Calculated properties

| crystal | symmetry | case | functional | result |
|---|---|---|---|---|
| BiIn2S6Sb | Pmn2_1 | ε_biax = -0.75% in the (100) plane | GGA-PBEsol | lowest Γ-point phonon frequency excluding acoustic modes (imaginary reported as negative) 21.50 1/cm |
| InPdPt | C2/m | - | PET-OMAD-S (machine-learned potential) | bulk modulus B_0 167 GPa |